HSE06 (relaxed in HSE06) + transition-state theory with r2SCAN prefactors run on interstitial H in amorphous Ga-Zn oxide (Ga:Zn = 1:5), 150-atom sample no. 7 (remark: a learned potential made the glass; the activation energy is too high, to judge by measurements) finished: log D0 (base 10, D0 in cm²/s) from the Arrhenius relation D = D0 exp(-Ea/kT), q = +1, 100 to 400 °C = -0.9
HSE06 + transition-state theory with r2SCAN prefactors run on interstitial H in amorphous In-Ga-Zn-O with an In:Ga:Zn atomic ratio of 2:3:1, S6 (174-atom structural model) (remark: a learned potential made the glass; the activation energy is too high, to judge by measurements) finished: log D0 (base 10, D0 in cm²/s) from the Arrhenius relation D = D0 exp(-Ea/kT), q = +1, 100 to 400 °C = -2.0
DD-PBE0 + transition-state theory with r2SCAN prefactors run on interstitial H in amorphous In-Ga-Zn oxide (In:Ga:Zn = 1:1:4), 156-atom sample no. 6 (remark: a learned potential made the glass; the activation energy is too high, to judge by measurements) finished: log D0 (base 10, D0 in cm²/s) from the Arrhenius relation D = D0 exp(-Ea/kT), q = +1, 100 to 400 °C = -0.9
HISS + transition-state theory with r2SCAN prefactors run on hydrogen interstitial in a-InGaZnO₄, S4 (168-atom structural model) (remark: a learned potential made the glass; the activation energy is too high, to judge by measurements) finished: log D0 (base 10, D0 in cm²/s) from the Arrhenius relation D = D0 exp(-Ea/kT), q = +1, 100 to 400 °C = -0.5
HSE06 + transition-state theory with r2SCAN prefactors run on hydrogen interstitial in a-In₂O₃, S6 (180-atom structural model) (remark: a learned potential made the glass; the activation energy is too high, to judge by measurements) finished: log D0 (base 10, D0 in cm²/s) from the Arrhenius relation D = D0 exp(-Ea/kT), q = +1, 100 to 400 °C = -1.7